Computed values

GFN1-xTB (tight binding) predicts that InGa5P5Sb (P3m1) (+2.4% biaxial strain in the (0001) plane) has a lowest zone-center optical phonon frequency (negative if imaginary) of 29.51 cm⁻¹.
MACE-MPA-0 (machine-learned potential) gives Cd5Se3Te2 (R3m) (+1.5% uniaxial strain along [0001], other dimensions held) a lowest zone-center optical phonon frequency (negative if imaginary) of 22.13 cm⁻¹.
PET-OMat-S (machine-learned potential) predicts that monoclinic PbGe3Se2Te2 (Cm) has a lowest zone-center optical phonon frequency (negative if imaginary) of 44.05 cm⁻¹.
PBEsol gives tetragonal CaMn2Si2N (I4/mmm) (remark: not the ground state) a lowest zone-center optical phonon frequency (negative if imaginary) of 140.5 cm⁻¹.